Task: estimate the sX-LDA result for MgY2HfO6 (R3).
Answer: calculated widest DOS gap near the Fermi level E_F 6.037 eV and calculated energy gap between occupied and unoccupied states 6.037 eV

Q: What does HSE06 hybrid DFT give for a Sr atom occupying a Ti lattice site (Sr_Ti) in anatase titania (substitution level 1/10) (remark: doubtful: the cell's symmetry or starting geometry may have kept it from a lower structure)?
A: The calculated widest DOS gap near the Fermi level E_F is 3.695 eV and the calculated energy gap between occupied and unoccupied states is 3.695 eV.
In experiments on undoped TiO2 (anatase, I41/amd), the band gap is 3.2 eV.